Simulation summary

[r2SCAN] Sn3Y5 (No. 193), point defect La_Y (15-fold site), 1 of 20 replaced: a-axis length = 8.984 Å, unit-cell parameter c = 6.616 Å, average distance from the dopant site to its 15 nearest neighbors = 3.721 Å, atomic volume change ΔΩ/Ω0 = 1.027 %
[r2SCAN] nickel monotelluride (No. 160), point defect Se_Te, 1 of 15 replaced: a-axis length = 10.43 Å, unit-cell parameter c = 3.603 Å, average distance from the dopant site to its 5 nearest neighbors = 2.485 Å, atomic volume change ΔΩ/Ω0 = -1.117 %
[r2SCAN] Au3O6Sc (No. 2): a-axis length = 4.367 Å, lattice constant b = 5.727 Å, unit-cell parameter c = 5.833 Å
[r2SCAN] Al2FeMnRh4 (No. 123), point defect Ag_Rh, 1 of 16 replaced: a-axis length = 4.250 Å, unit-cell parameter c = 6.009 Å, average distance from the dopant site to its 8 nearest neighbors = 2.653 Å, atomic volume change ΔΩ/Ω0 = 1.003 %